{"compound": "TaAu5 intermetallic", "space_group": "P-62m", "method": "PET-OMat-S (machine-learned potential)", "elastic stiffness coefficient c44 [GPa]": 31.28, "isotropic Poisson ratio (VRH)": 0.367, "polycrystalline longitudinal elastic wave velocity vl [km s⁻¹]": 3.542, "isotropic aggregate VS [km s⁻¹]": 1.621, "elastic-constant Debye temperature TD [K]": 208.8}
{"compound": "SnCd2STe2", "space_group": "P-3m1", "method": "PET-OMat-S (machine-learned potential)", "elastic stiffness coefficient c44 [GPa]": 21.35, "isotropic Poisson ratio (VRH)": 0.330, "polycrystalline longitudinal elastic wave velocity vl [km s⁻¹]": 3.401, "isotropic aggregate VS [km s⁻¹]": 1.714, "elastic-constant Debye temperature TD [K]": 190.2}
{"compound": "Nb2V2C3N", "space_group": "R-3m", "method": "PET-MAD-S 1.6 (machine-learned potential)", "elastic stiffness coefficient c44 [GPa]": 166.2, "isotropic Poisson ratio (VRH)": 0.280, "polycrystalline longitudinal elastic wave velocity vl [km s⁻¹]": 7.794, "isotropic aggregate VS [km s⁻¹]": 4.307, "elastic-constant Debye temperature TD [K]": 661.1}
{"compound": "SrVSb2 (strontium vanadium antimonide)", "space_group": "R-3m", "method": "MACE-MPA-0 (machine-learned potential)", "remark": "doubtful: it relaxed to a cell whose proportions differ from the given one's by over 8%", "elastic stiffness coefficient c44 [GPa]": 31.96, "isotropic Poisson ratio (VRH)": 0.342, "polycrystalline longitudinal elastic wave velocity vl [km s⁻¹]": 3.611, "isotropic aggregate VS [km s⁻¹]": 1.769, "elastic-constant Debye temperature TD [K]": 195.3}